Calculated properties

Q: What does B3LYP-D4/C-PCM give for the third intermediate in the aqueous oxidation of the Si-Si bond of SiF3-SiH2SiH3 (a cluster model of silicon) by HO2⁻ (3 further explicit waters, etchant at 1 mol/L, multistep oxidation; at this point: adduct)?
A: The Si-Si distance (bond to the leaving group) is 2.361 Å, the Si-O distance (new bond) is 1.770 Å and the angle between the new bond and the bond to the leaving group is 86 degrees.

Q: What does B3LYP-D4/C-PCM give for the second transition state in the aqueous cleavage of the Si-Si bond of SiF3-SiH2PH2 (a cluster model of phosphorus-doped silicon) by HF2⁻ (3 further explicit waters, etchant at 1 mol/L, associative path; at this point: Si-F forms and H transfer)?
A: The Si-Si distance (bond to the leaving group) is 2.360 Å, the magnitude of the imaginary frequency is 140 cm-1, the Si-F distance (forming bond) is 2.373 Å and the angle between the forming bond and the bond to the leaving group is 78 degrees.

Q: What does B3LYP-D4/C-PCM give for the transition state in the aqueous oxidation of the Si-Si bond of SiHF-Si on an edge of a ten-atom cage cut from silicon and capped with H, as on a (100) face (a cluster model of silicon) by H2O2 with HCl (3 further explicit waters, etchant at 1 mol/L, its parts already together, one-step oxidation; at this point: 3 Si-O bonds form, Si-Si breaks, O-O breaks and 2 H transfers)?
A: The Si-Si distance (bond to the leaving group) is 2.427 Å and the magnitude of the imaginary frequency is 441 cm-1.

Task: estimate the B3LYP-D4/C-PCM result for the fourth transition state in the aqueous cleavage of the Si-Si bond of SiF3-SiF3 (a cluster model of silicon) by water (3 further explicit waters, in pure water, associative path; at this point: H transfer).
Answer: Si-Si distance (bond to the leaving group) 4.193 Å and magnitude of the imaginary frequency 977 cm-1

Q: What does B3LYP-D4/C-PCM give for the second intermediate in the aqueous cleavage of the Si-Si bond of SiH2(SiH3)-SiH3 (a cluster model of silicon) by HF2⁻ (2 further explicit waters, etchant at 1 mol/L, associative path; at this point: with the bond broken and a new group on the center)?
A: The Si-Si distance (bond to the leaving group) is 3.006 Å, the Si-F distance (new bond) is 1.701 Å and the angle between the new bond and the bond to the leaving group is 168 degrees.

Q: What does B3LYP-D4/C-PCM give for the second intermediate in the aqueous cleavage of the Si-Si bond of Si(OH)-Si at a corner of a ten-atom cage cut from silicon and capped with H, as on a (111) face (a cluster model of silicon) by water (helped by H3PO4) (3 further explicit waters, etchant at 1 mol/L, associative path; at this point: with the bond broken and a new group on the center)?
A: The Si-Si distance (bond to the leaving group) is 4.048 Å.

Task: estimate the B3LYP-D4/C-PCM result for the second transition state in the aqueous cleavage of the Si-Si bond of SiH3-SiH3 (a cluster model of silicon) by NH2O⁻ (3 further explicit waters, etchant at 1 mol/L, associative path; at this point: Si-O forms and Si-Si breaks) (remark: the vibrations don't confirm a saddle).
Answer: Si-Si distance (bond to the leaving group) 3.688 Å, magnitude of the imaginary frequency 28 cm-1, Si-O distance (forming bond) 3.837 Å and angle between the forming bond and the bond to the leaving group 54 degrees